- PdNb2S3Se3 (space group Cm), sheet, 1 layer: DFT (LDA) density of states within about 0.2 eV of the Fermi level 0.190 states/eV per atom
- Ge2Bi2S5 (space group No. 164): DFT (LDA) volume 21.9 Å³/atom
- SnLa6Ge (space group No. 123): DFT (r2SCAN) lattice constant a 4.971 Å, lattice constant c 9.919 Å
- SnI2O6F2, phosphorus atom occupying an oxygen lattice site (site 1 of 3) in a sheet, 1 in 18: DFT (PBEsol) net spin moment of the cell 1 μB, largest spin moment on one atom 0.535 μB